Simulation summary

Sn₃S (Pmm2) by PBEsol -> volume per atom 26.0 Å^3/atom